DFT results

| crystal | theory | remark | result |
|---|---|---|---|
| amorphous Sb22Te59Se19 | r²SCAN+rVV10 | a learned potential made the glass | mass density 5.685 g cm⁻³; modulus of elasticity 21.336 GPa; CN_avg 2.487; average bond length 2.802 Å; per-atom formation energy 0.007 eV per atom |
| glassy Si₀.₁₇₅B₀.₆₅C₀.₁₇₅:H (20 at.% H, 2.063 g/cc) | r²SCAN | a learned potential made the glass | dielectric constant κ (static) 12.739 |